First-principles data

Crystal & Space group & System & Theory & Result & experiment \\
\hline
BaMg$_2$O$_3$ & Immm & at 8 GPa & GW (G₀W₀@r2SCAN) & calculated min. direct gap 5.543 eV & - \\
MgHN & Ama2 & - & DD-PBE0 & calculated min. direct gap 4.708 eV & - \\
Na$_4$RaP$_2$ & R$\bar{3}$m & -1% uniaxial strain along [1-100] & N12-SX & calculated min. direct gap 1.420 eV; energy relative to the unstrained structure 0.660 meV atom⁻¹; stress along the uniaxial loading direction (positive for tension) -0.634 GPa & - \\
Ba$_2$Y$_2$O$_5$ & C2/m & - & DD-r2SCANH & calculated min. direct gap 5.396 eV & - \\
MgHfO$_3$ & R32 & - & DFT-LDA & calculated min. direct gap 4.091 eV & - \\
Ca$_2$AlAsO$_6$ & Fm$\bar{3}$m & on the lattice of Sr2AlAsO6 & HSE06 hybrid DFT & calculated min. direct gap 3.279 eV & - \\
MgCdS$_2$ & R3m & -0.5% uniaxial strain along [0001] & B1WC & calculated min. direct gap 2.869 eV & - \\
K$_2$GeCl$_6$ & I4/m & +4.5% shear strain between [100] and [001] & GW (G₀W₀@PBEsol) & calculated min. direct gap 4.612 eV & - \\
Ba$_3$Mg$_2$As$_4$ & C2/m & - & SOGGA11-X & calculated min. direct gap 1.826 eV & - \\
GaO & Imm2 & - & HSE06 hybrid DFT & calculated min. direct gap 2.831 eV & - \\
B$_3$N$_2$As & I$\bar{4}$m2 & -3.6% uniaxial strain along [001], other dimensions held & PBEsol+D3(BJ) & calculated min. direct gap 0.979 eV & - \\
ZnCdSn2O6 & R3 & - & DFT-LDA & calculated min. direct gap 0.995 eV & - \\
tetradymite-type Bi$_2$Te$_2$Se & - & +5.4% shear strain between [11-20] and [1-100] & HLE17 & calculated min. direct gap 0.635 eV & Bi2Te2Se (R-3m): band gap 0.3 eV (n-type) \\
MgCdZn$_2$Se$_4$ & I$\bar{4}$2m & - & HSE06 hybrid DFT & calculated min. direct gap 2.387 eV & - \\
RbCa2TaO5 & Immm & - & DSH & calculated min. direct gap 6.423 eV & - \\
MgZn$_2$S$_2$Se & I$\bar{4}$m2 & - & DFT (PBEsol) & calculated min. direct gap 1.931 eV & - \\